{"formula": "Al4N3As", "sg": "Pmm2, orthorhombic", "xc": "rMS-RPBEl", "remark": "doubtful: it includes the strain energy of another functional's geometry", "formation enthalpy [eV/atom]": -0.8}
{"formula": "β-Y2Si2O7", "case": "(100) in-plane biaxial strain of -0.75%", "xc": "r²SCAN", "calculated bandgap energy [eV]": 5.5}
{"formula": "Hg2ZnSSe2", "sg": "Cm", "xc": "r²SCAN", "highest phonon frequency at q = 0 for the cell used in the calculation [cm⁻¹]": 265.9}
{"formula": "ordered Ba0.2Sr0.8O", "sg": "C2/m, monoclinic", "xc": "rigid-ion Morse (force field)", "remark": "without LO-TO splitting", "highest Γ-point phonon frequency [cm⁻¹]": 446}
{"formula": "Ag4CuAu3Bi4", "sg": "I-42m", "case": "on the lattice of Ag4CuAu3Sb4", "xc": "MS-B86bl", "electronic density of states near the Fermi level (within about 0.4 eV) [states/eV per atom]": 0.293}
{"formula": "YAuSi", "sg": "P63mc, hexagonal", "xc": "GGA-PBEsol", "softest optical mode frequency at q = 0 (negative if unstable) [cm⁻¹]": 67.68}
{"formula": "ZnTe", "case": "(001) in-plane biaxial strain of -0.5%", "xc": "DD-RSH-CAM", "calculated bandgap energy [eV]": 2.6, "measured": "unstrained ZnTe (cubic, F-43m): band gap = 2.26 eV (300 K)"}
{"formula": "MgPtAl5", "sg": "P4/mmm, tetragonal", "xc": "HSE", "calculated bandgap energy [eV]": 0.0}
{"formula": "LaZn2GaAl", "sg": "Imm2", "xc": "MACE-MPA-0 (machine-learned potential)", "formation enthalpy [eV/atom]": -0.5}
{"formula": "Pb4MgS5", "sg": "R-3m, rhombohedral", "xc": "DFT-LDA", "volume [Å^3/atom]": 23}
{"formula": "YCuOS", "sg": "P4/nmm, tetragonal", "case": "at p = 5 GPa", "xc": "WC", "volume [Å^3/atom]": 14}
{"formula": "Cd3HgS4", "sg": "P-43m", "xc": "GAM", "volume [Å^3/atom]": 27}
{"formula": "SrPdBr6", "sg": "R-3m", "xc": "GGA-PBEsol", "volume [Å^3/atom]": 32}
{"formula": "Cd3Ir2Ag", "sg": "P4/mmm, tetragonal", "xc": "RPA@r²SCAN", "formation enthalpy [eV/atom]": 0.1}
{"formula": "W3Mo", "sg": "P4/nmm", "xc": "GGA-PBEsol", "remark": "doubtful", "electronic density of states near the Fermi level (within about 0.2 eV) [states/eV per atom]": 0.467}
{"formula": "Mg3Sr3As4P2", "sg": "P-62m, hexagonal", "xc": "r²SCAN", "remark": "doubtful: the cells may differ in a second way, such as a distortion that only some of them made, so their differences needn't come from the stated change", "mass density [g/cc]": 3.861, "mean nearest-neighbour (NN) spacing [angstrom]": 2.680, "lattice parameter a [angstrom]": 7.571, "c-axis lattice parameter [angstrom]": 6.042, "mean bond length between the Mg site and its 6 nearest neighbours [angstrom]": 2.806}